First-principles data

rev-vdW-DF2 predicts that an ordered monolayer of the thiol C11H24S (R-SH → RS* + ½ H2, R = undecyl) on clean Cu(100) (Γ = 4.51 molecules nm⁻², 2/cell) (remark: not checked against measurements; without the metal adatoms that real thiolates bind) has a reaction energy per molecule relative to the uncoated surface and gas-phase molecules (negative = favorable) of -2.27 eV and a SAM formation energy per area vs the unfunctionalized surface and gas-phase precursor (favorable when negative) of -10.2 eV/nm².